Crystal	Case	Theory	Remark	Average length of the bonds undergoing the stretching vibration [Å]	Longitudinal Cartesian force constant between the bonded atoms [eV/Å²]
bare AlN(10-10)	band of the Mo-Cl stretch of Cl bonded to Mo (mixed with the motion of the slab's own bonds; one mode per cell) at the reacting site after the step MoO2Cl2 → MoO2Cl* + Cl*, 0.9 nm² cell	r²SCAN+rVV10	the product may have lower forms	2.277	14.5